DFT results

crystal	symmetry	case	method	remark	result
tetragonal TaVTi₄Ga₂	I4/mmm, No. 139	(001) in-plane biaxial strain of +2%	r2SCAN meta-GGA	-	net moment 0.33 μB/atom
trigonal Ca₂Au₂AsP	P3m1, No. 156	-	HSE06 hybrid DFT	doubtful	energy of formation -0.93 eV/atom